Computed values

Task: estimate the HSE06-D3(BJ)//r2SCAN+rVV10 result for the reaction CH3* + H* → CH4(g) (recombinative desorption) at two bonded surface atoms (Ge-CH3 and Ge-H) on otherwise H-covered Si(110) (1.25 nm² cell) (remark: not checked against measurements).
Answer: energy of reaction to the separated products 1.10 eV, pre-desorption reaction energy (to adsorbed products) 0.90 eV and energy cost of desorbing the gaseous product from the surface 0.20 eV

Task: estimate the rev-vdW-DF2 result for the dissociation of adsorbed CH₃CH₂CH₂C into adsorbed CH₃CH₂CHC and H on Ru(0001) (remark: not checked against measurements).
Answer: reaction energy for separately adsorbed reactants and products -0.26 eV

Q: What does rev-vdW-DF2 give for the reaction chain-C6* → CCCC* + C2* on Al-terminated γ-TiAl(110) (chain-C6: a chain of bare carbon atoms) (remark: not checked against measurements)?
A: The reaction energy for separately adsorbed reactants and products is 0.57 eV.

Q: What does RPBE//r2SCAN+rVV10 give for the etch step (*Si)2(*SiH)SiCl + Cl(g) → Si-Cl-Si, with the radical bridging the two atoms whose bond has parted (Cl• breaking the Si-Si dimer bond) on dimer-reconstructed Si(100)-(2×1) surface with each dimer atom capped by one H (surface area of 1.18 nm² per cell) (remark: not checked against measurements; the product isn't quite the equation's; without the halogen atom's spin-orbit coupling)?
A: The ΔE (separated reactants → product, best site) is -1.23 eV.

Q: What does RPBE//rev-vdW-DF2 give for the reaction CCF2* → CCF* + F* on Ir(111) (remark: not checked against measurements)?
A: The reaction energy for separately adsorbed reactants and products is 0.74 eV.

Task: estimate the rev-vdW-DF2 result for the ligand dissociation step Rh(acac)2* → Rh(acac)* + acac* over Rh(111) (acac: acetylacetonate) (remark: this method puts whole depositions too far uphill).
Answer: reaction energy for separately adsorbed reactants and products 0.80 eV

Task: estimate the RPBE//rev-vdW-DF2 result for the reaction C2H4* → 2 CH2* on Si-terminated Mo3Si(110) (remark: not checked against measurements).
Answer: reaction energy for separately adsorbed reactants and products 0.29 eV

Task: estimate the optB88-vdW//rev-vdW-DF2 result for the reaction CH2C* + O* → CHC* + OH* on Mo(111) (remark: not checked against measurements).
Answer: reaction energy for separately adsorbed reactants and products 0.04 eV

Task: estimate the optB88-vdW//rev-vdW-DF2 result for cleavage of the Al–CH₃CH(CH₂)CH₃ bond in adsorbed Al(CH₃CH(CH₂)CH₃)Cl₂, yielding AlCl₂* + CH₃CH(CH₂)CH₃*, on Al/Ni-terminated NiAl(110) (remark: this method puts whole depositions too far uphill).
Answer: reaction energy for separately adsorbed reactants and products 0.64 eV

Q: What does optB88-vdW//r2SCAN+rVV10 give for the reaction O-H* + Ru(EtCp)2 → O-Ru(EtCp)* + EtCpH (Ru(EtCp)2 = bis(ethylcyclopentadienyl)ruthenium) at a full inhibitor layer of (3-aminopropyl)triethoxysilane (bound by APTES + H* → SiC7H18NO2* + C2H6O; 1.4 per nm²) on amorphous SiO2 with 4.1 OH per nm² (1.45 nm² cell) (remark: not checked against measurements; one patch of a glass that a learned potential made; the separated products may be too high; the slab has a lower form)?
A: The ΔEr for non-interacting reactants going to non-interacting products is 1.55 eV.

Q: What does r2SCAN+rVV10 give for the etch step HCl(g) → Cl (on 1 In) + H (on 1 O) (HCl splitting its H-Cl bond, starting over In and O) on hydroxylated bixbyite In2O3(111), with 3.4 bridging OH per nm² (simulation cell of 1.78 nm²) (remark: not checked against measurements)?
A: The E_rxn (product minus isolated reactants) is -1.97 eV.

Q: What does r2SCAN+rVV10 give for the reaction N-H* + TiBr4 → N-TiBr3* + HBr on amorphous Si₃N₄ surface with 4.3 NH₂ nm⁻² and 4.3 NH nm⁻² (A = 1.16 nm² per cell) (remark: not checked against measurements; its edge-sharing tetrahedra may be unusually reactive; one patch of a glass that a learned potential made; the adsorbed by-product has given its proton to another atom; the slab has a lower form)?
A: The reaction energy with the products still adsorbed, referenced to the separated reactants is -1.10 eV and the reaction energy for desorption of the gaseous product is 0.78 eV.

Q: What does r2SCAN+rVV10//rev-vdW-DF2 give for the dissociation of adsorbed CHOH into adsorbed COH and H on W(110) (remark: not checked against measurements)?
A: The reaction energy for separately adsorbed reactants and products is -1.01 eV.

Task: estimate the r2SCAN+rVV10//rev-vdW-DF2 result for the reaction cyclo[CH(SiH3)CHCHCHCH]* → (Cp)* + SiH3* on Si-terminated hexagonal MoSi2(10-11) (remark: not checked against measurements).
Answer: reaction energy for separately adsorbed reactants and products -0.30 eV

Task: estimate the RPBE//rev-vdW-DF2 result for H loss from BHN(C(CH₃)(NCH₃))(CH₃)* to give BN(C(CH₃)(NCH₃))(CH₃)* + H* on the Co(0001) facet (remark: not checked against measurements).
Answer: reaction energy for separately adsorbed reactants and products -1.01 eV

Task: estimate the optB88-vdW//rev-vdW-DF2 result for *AlHI → *AlI + *H on the Al/Sc-terminated Al₃Sc(111) facet (remark: this method puts whole depositions too far uphill).
Answer: reaction energy for separately adsorbed reactants and products -0.11 eV

Q: What does PBE0-D3(BJ) on r2SCAN+rVV10 geometries give for the reaction La-O + H2O → La-OH + H-O of one molecule with one La-O bond in amorphous La₂Si₂O₇ network (for one 2.43 Å La–O linkage taken as typical, its attacked La having 8 bonds to O and its outgoing O having 1 to Si and 2 to La, at 108° and 157° to the linkage) (remark: the same calculation in r2SCAN+rVV10 missed its lab check on reaction energies; a learned potential made the glass; other bonds change too; the search is unsure in glasses with a metal)?
A: The energy of the product minus that of the free molecule plus the empty glass is -0.33 eV.

Q: What does rev-vdW-DF2 give for the step in which adsorbed Al(CH₃)₂Cl and adsorbed TiCl₄ react to give adsorbed Al(CH₃)₂Cl₂ and adsorbed TiCl₃ on Al-terminated Al₃Ti(110) (remark: this method puts whole depositions too far uphill; an adsorbate has partly split)?
A: The reaction energy for separately adsorbed reactants and products is 0.28 eV.

Task: estimate the rev-vdW-DF2//r2SCAN+rVV10 result for the reaction triazole → C2H2N3* + H* (by N-H scission; triazole = 1,2,4-triazole) on a-Al₂O₃ (7.2 OH/nm²) (A = 1.11 nm² per cell) (remark: not checked against measurements; one patch of a glass that a learned potential made; other bonds change too; the slab has a lower form).
Answer: reaction energy with the products still adsorbed, referenced to the separated reactants -0.94 eV

Q: What does RPBE//rev-vdW-DF2 give for Nb(CH₂)(a) → Nb(a) + CH₂(a) on the NbSi₂(10-12) surface terminated by Si (remark: this method puts whole depositions too far uphill; the surface itself rearranges)?
A: The reaction energy for separately adsorbed reactants and products is 0.08 eV.